First-principles data

Crystal & Space group & System & Functional & Result \\
\hline
Zr$_4$V$_2$CN$_5$ & P3m1 & - & SCAN & electronic density of states near the Fermi level (within about 0.4 eV) 0.430 states/eV per atom \\
Zr$_4$SnGe & Imma & - & optPBE-vdW & electronic density of states near the Fermi level (within about 0.4 eV) 0.802 states/eV per atom; energy relative to the composition-weighted average of Zr$_2$Ge and Zr$_2$Sn in their P4/nmm forms 25.51 meV per atom \\
Lu$_8$Si$_5$C & I-4 & - & HSE & electronic density of states near the Fermi level (within about 0.4 eV) 0.244 states/eV per atom \\
Ba$_3$Sr$_5$Pb$_{16}$ & Pm & lattice fixed to that of Ba$_3$Sr$_5$Sn$_{16}$ & GGA-PBEsol & electronic density of states near the Fermi level (within about 0.4 eV) 0.485 states/eV per atom \\
TiTa$_5$C$_6$ & P-3m1 & - & HSE & electronic density of states near the Fermi level (within about 0.4 eV) 0.250 states/eV per atom \\
Ti$_4$CN & Cmmm & - & r²SCAN & electronic density of states near the Fermi level (within about 0.4 eV) 0.534 states/eV per atom; ω$_{max}$(Γ) of the simulation cell 689.6 cm-1 \\
ZrNb$_3$S$_8$ & P-3m1 & - & r²SCAN & electronic density of states near the Fermi level (within about 0.4 eV) 0.499 states/eV per atom \\
ScIn & P4/mmm & - & r²SCAN & electronic density of states near the Fermi level (within about 0.4 eV) 0.789 states/eV per atom \\
MoCo$_6$Ga & P4/mmm & - & PBEsol+SOC & electronic density of states near the Fermi level (within about 0.4 eV) 1.312 states/eV per atom \\
LuSc$_3$In$_4$ & I4/mmm & - & GGA-PBEsol & electronic density of states near the Fermi level (within about 0.4 eV) 0.830 states/eV per atom; G$_{VRH}$ 35.76 GPa; E$_{Hill}$ 91.96 GPa; ω$_{max}$(Γ) of the simulation cell 235.8 cm-1; energy relative to the composition-weighted average of ScIn and LuIn in their P4/mmm forms 6.450 meV per atom; Poisson's ratio (Voigt–Reuss–Hill average) 0.286 \\
Sn$_2$Se$_3$ (tin sesquiselenide) & C2/m & - & rVV10 & electronic density of states near the Fermi level (within about 0.4 eV) 0.493 states/eV per atom \\
TaMoNb$_4$W$_6$ & I4/mmm & - & HISS+SOC & electronic density of states near the Fermi level (within about 0.4 eV) 0.475 states/eV per atom; energy relative to the composition-weighted average of TaNb$_2$W$_3$ and MoNb$_2$W$_3$ in their P4/mmm forms 0.386 meV per atom \\